Calculations on tetragonal Ga$_{2}$PtLaGe (I4mm) with DFT (r2SCAN) yield an electron occupation of the 5d subshell per lanthanum atom of 2.1, a normalized first moment of the occupied La 5d projected density of states about E$_{F}$ of -2.72 eV, an electron occupation of the 4f subshell per lanthanum atom of 0.2, a normalized first moment of the occupied La 4f projected density of states about E$_{F}$ of -1.74 eV, an electron occupation of the 5d subshell per platinum atom of 8.9 and a normalized first moment of the occupied Pt 5d projected density of states about E$_{F}$ of -3.95 eV. With DFT (r2SCAN), we obtain for orthorhombic Pd$_{3}$AgO$_{6}$ (Cmmm) a plasma frequency of 1.84 eV, a v$_{F}$,rms of 2.73 ×10⁵ m/s, a λ × ρ$_{0}$ of 42.1 ×10⁻¹⁶ Ω m², a minimum plasma frequency of 1.48 eV, a Drude plasma energy (maximum over directions) of 2.25 eV and a resistivity–mean free path product along the best axis of 28.3 ×10⁻¹⁶ Ω m².